crystal & symmetry & theory & result \\
\hline
V2TeCl2 & P63/mmc & HSE & theoretical least direct gap 3.35 eV \\
FeAsO$_{4}$ & P-42$_{1}$m, no. 113 & r2SCAN+U & theoretical least direct gap 1.86 eV \\
Cs$_{3}$TlF$_{4}$ & I4/mmm, no. 139 & HSE & theoretical least direct gap 5.38 eV \\
NaSbF$_{6}$ & P312, no. 149 & HSE & theoretical least direct gap 7.84 eV; density 3.46 g/cm³; energy above competing phases 13 meV/atom \\
Cs$_{3}$SeF & Pm-3m, no. 221 & HSE & theoretical least direct gap 3.01 eV \\
Cs2ThI3Cl3 & P3m1, trigonal & HSE & theoretical least direct gap 4.39 eV \\
Na$_{3}$NbO$_{4}$ & Fmm2, no. 42 & HSE & theoretical least direct gap 5.81 eV \\
Mn$_{5}$O$_{8}$ & C2/m, no. 12 & r2SCAN+U & theoretical least direct gap 0.85 eV \\
SrCo2V2O8 & I41cd & r2SCAN+U & theoretical least direct gap 2.82 eV \\
LiPbBr3 & Cmcm & HSE & theoretical least direct gap 4.24 eV \\
NaF$_{2}$ & P-1, no. 2 & HSE & theoretical least direct gap 4.36 eV \\
Ba$_{9}$Hf$_{7}$O$_{21}$(OH)$_{4}$ & P1, no. 1 & HSE & theoretical least direct gap 5.13 eV; density 7.56 g/cm³; energy above competing phases 17 meV/atom \\